Computed values

r2SCAN+rVV10 run on perovskite BaZrO3 with 2 Sn for Zr in 8 formula units, one quasi-random cell, stress-free, space group P4/mmm (remark: not checked against measurements; its symmetry isn't settled) finished: maximum atomic displacement of O relative to its ideal position = 0.02 Å
r2SCAN+rVV10 run on rocksalt MgO with 2 Ti_Mg and 4 Li_Mg per 16 f.u., most stable of the configurations tested, unstressed C2/m structure (remark: not checked against measurements) finished: maximum atomic displacement of O relative to its ideal position = 0.16 Å
r2SCAN+rVV10 run on rutile TiO2 with 2 In for Ti and 1 Mo for Ti in 16 formula units, lowest arrangement found, stress-free, space group P1 (remark: not checked against measurements; the rutile cell can't hold a distortion that may lower it) finished: maximum atomic displacement of O relative to its ideal position = 0.22 Å
r2SCAN+rVV10 run on Sn-substituted perovskite SrZrO3 (4 Sn on Zr sites per 8 formula units), one special quasirandom structure, stress-free, space group P-1 (remark: not checked against measurements) finished: maximum atomic displacement of O relative to its ideal position = 0.46 Å